Formula; Symmetry; System; Method; Mean outward relaxation of the nearest neighbours around the defect [Å]; Maximum displacement of a host atom from its unrelaxed position [Å]
Y6ScGaN8; R-3m, no. 166; neutral yttrium vacancy (site 3 of 3), 48-atom host supercell; DFT (r2SCAN); 0.187; 0.197
inverse spinel NFO; Imma, no. 74; neutral oxygen vacancy (next to 2 Fe and 2 Ni), 28-atom host supercell; DFT (r2SCAN); 0.133; 0.394
Sr2CaPbTe4; P2/m, no. 10; neutral tellurium vacancy (next to 1 Ca, 2 Pb and 3 Sr), 32-atom host supercell; DFT (r2SCAN); -0.074; 0.484
In4GaAs5; I-4, no. 82; neutral arsenic vacancy (next to 4 In), 40-atom host supercell; DFT (r2SCAN); -0.307; 0.308
LiH3NI; P21, no. 4; neutral hydrogen vacancy (site 2 of 3), 48-atom host supercell; r2SCAN+D3(BJ); 0.084; 0.615
SnSTe; Imma, no. 74; neutral tellurium vacancy, 36-atom host supercell; DFT (r2SCAN); 0.122; 0.420
Ca2AuO2Br; R-3m, no. 166; neutral antisite gold on the bromine sublattice, 24-atom host supercell; DFT (r2SCAN); 0.004; 0.010
KSb2Se4; P-1, no. 2; neutral antisite selenium on the antimony sublattice (3-fold site), 28-atom host supercell; DFT-PBEsol; 0.041; 0.625
SnGe; Cm, no. 8; neutral germanium vacancy (next to 2 Ge and 2 Sn), 36-atom host supercell; DFT (r2SCAN); -0.504; 2.112
Ta2CrB6; P6/mmm, no. 191; neutral chromium vacancy, 36-atom host supercell; DFT-PBEsol; -0.042; 0.051
CrCo4Ga3; P4/mmm, no. 123; neutral antisite cobalt on the chromium sublattice, 32-atom host supercell; DFT (r2SCAN); -0.029; 0.049
Mg3AuAg2; P-3m1, no. 164; neutral antisite silver on the gold sublattice, 36-atom host supercell; DFT (r2SCAN); 0.038; 0.046
CaZn2P2; P-3m1; neutral Ca-on-Zn antisite, 30-atom cell; DFT (r2SCAN); 0.181; 0.193
Hf5Si4; P-31m; neutral Si vacancy (8-fold site), 54-atom cell; DFT (r2SCAN); -0.036; 0.077
Ga9NAs8; P31m, no. 157; neutral gallium vacancy (site 4 of 4), 36-atom host supercell; DFT (r2SCAN); -0.252; 0.314
La3Zn2Ga; Cmmm, no. 65; neutral antisite lanthanum on the zinc sublattice, 24-atom host supercell; DFT (r2SCAN); 0.184; 0.288